* La-Sc-Pd-Ga compound LaScPd2Ga2, (10-10) film, t ≈ 12 Å, outermost Ga atoms replaced with In: GGA-PBEsol electronic density of states near the Fermi level (within about 0.2 eV) 0.785 states/eV per atom
* Ti-Ta-Nb compound TiTaNb6 (Amm2, No. 38), Mn(Nb) defect (site 2 of 4), 1 in every 24 substituted: r2SCAN meta-GGA electronic density of states near the Fermi level (within about 0.4 eV) 1.304 states/eV per atom
* Ni-Hf-Ti compound Ni9Hf4Ti5 (P31m, No. 157): GGA-PBEsol volume per atom 14.2 Å^3/atom
* silver vanadium selenide Ag3VSe4 (P-43m, No. 215), Ag(i)[0] defect, 32-atom simulation cell, with respect to the elemental phases: r2SCAN+D3(BJ) E_f 0.65 eV
* Ca2MnI6, Co substituting for Mn in a sheet, 1 in 4: r2SCAN meta-GGA electron affinity (EA) 4.98 eV
* Au-Cu compound Au2Cu (I4/mmm, No. 139): HSE06 hybrid DFT electronic density of states near the Fermi level (within about 0.4 eV) 0.236 states/eV per atom
* cadmium zinc oxide CdZnO2 (Pna2_1, No. 33), (100) slab, film thickness 5.9 Å: MACE-MPA-0 (machine-learned potential) surface energy σ 0.67 J/m^2
* mercury zinc oxide HgZnO2 (R-3m, No. 166): r2SCAN+D3(BJ) calculated bandgap 1.07 eV
* Te(001) surface (Pm-3m, No. 221), film thickness 13.0 Å: r2SCAN+SOC electronic density of states near the Fermi level (within about 0.2 eV) 0.511 states/eV per atom
* As1 Si2 Zr5 (Fmmm, No. 69): HSE06 hybrid DFT electronic density of states near the Fermi level (within about 0.4 eV) 0.643 states/eV per atom
* Sc-Cu-In compound ScCuIn (P6_3/mmc, No. 194): r2SCAN+SOC electronic density of states near the Fermi level (within about 0.2 eV) 0.694 states/eV per atom
* Cd3 Hg2 S4 Te1 (Imm2, No. 44), Li(i)[0] defect, 30-atom simulation cell, with respect to the elemental phases: SevenNet-l3i5 (machine-learned potential) E_f -1.24 eV
* Zr-Ru-Ga compound Zr2RuGa8 (P4/mmm, No. 123), In(Ga) defect (site 2 of 3), 1 in every 32 substituted: HSE06 hybrid DFT (remark: doubtful: it includes the strain energy of another functional's geometry) substitution energy 0.44 eV
* Zr-Rh-In compound Zr2Rh2In (P4/mbm, No. 127): HSE06 hybrid DFT calculated bandgap 0.00 eV
* Rh-Sn compound Rh3Sn4 (R-3m, No. 166), (10-11) slab, film thickness 10.5 Å: vdW-DF-C09 electronic density of states near the Fermi level (within about 0.2 eV) 0.571 states/eV per atom
* Sr-Pd-Au-Ga compound Sr2Pd3Au3Ga2 (C2/m, No. 12): r2SCAN meta-GGA (remark: doubtful) extinction coefficient at 589 nm 3.537